Computed values

* Ti2ZnN (P63/mmc), -2.4% uniaxial strain along [1-100]: r²SCAN+rVV10 cell volume per atom 12.7 Å³ per atom
* As1 O6 Sb1 Sc2 (R3m), under biaxial strain of -0.8% in the (10-10) plane: r²SCAN-L energy relative to the unstrained structure 1.258 meV atom⁻¹, mean in-plane stress σ∥ (positive = tensile) -1.072 GPa